First-principles data

DFT-r2SCAN gives Hf$_{2}$Ge (I4/mcm, No. 140) (-1.6% biaxial strain in the (110) plane) (remark: doubtful) a strain energy per atom of 9.349 meV per atom.
DFT-HSE06 gives Ga$_{4}$Al$_{3}$As$_{7}$ (R3, No. 146) (at 4 GPa) a theoretical smallest direct gap of 2.397 eV and a direction-averaged hole mass m$_{h}$ (harmonic mean) of 0.205 m_0.
DFT-r2SCAN gives Au$_{6}$InGe (Pmmm, No. 47) an average volume per atom of 18.5 Å³/atom.
DFT (LDA) predicts that CsSrBi (P4/nmm, No. 129) has a formation enthalpy of -0.78 eV per atom.
DFT-HSE06 predicts that Ti$_{5}$Ag$_{3}$ (P4/mmm, No. 123) (remark: doubtful) has a largest local spin magnetic moment μ$_{spin}$ of 1.153 μB.
DFT-r2SCAN gives Ir5Ni2Si2Ge2 (P3m1) a crystal density of 13.84 g cm⁻³, a mean nearest-neighbor separation of 2.477 Å, a unit cell dimension a of 4.059 Å, a unit cell dimension c of 10.76 Å and a mean distance between the Ir site and its first-shell neighbors of 2.693 Å.
DFT-PBEsol predicts that FeGaO3 (P63/mmc) (spins parallel) has an average volume per atom of 10.5 Å³/atom.
AM05 predicts that CuGa$_{2}$PS$_{2}$ (I$\bar{4}$m2, No. 119) (+4.5% uniaxial strain along [001], other dimensions held) has a direction-averaged hole mass m$_{h}$ (harmonic mean) of 0.257 m_0, a strain energy per atom of 13.38 meV per atom and a uniaxial stress (tension positive) of 4.945 GPa.
PET-MAD-S 1.6 (machine-learned potential) predicts that ZnHgSeTe (P3m1, No. 156) has an average volume per atom of 28.9 Å³/atom.
DFT-r2SCAN predicts that TaTi$_{3}$C$_{2}$Si$_{2}$ (Pmm2, No. 25) has an average volume per atom of 13.8 Å³/atom.
DFT-r2SCAN gives Ir$_{3}$Pt$_{2}$Al$_{5}$ (P4/mmm, No. 123) (+1% biaxial strain in the (001) plane) a strain component in the direction normal to (001) of -1.570 %.
DFT-r2SCAN predicts that VTi$_{2}$SiC$_{4}$ (P3m1, No. 156) has an electronic DOS in a window of about ±0.2 eV centered on the Fermi energy of 0.411 states/eV per atom.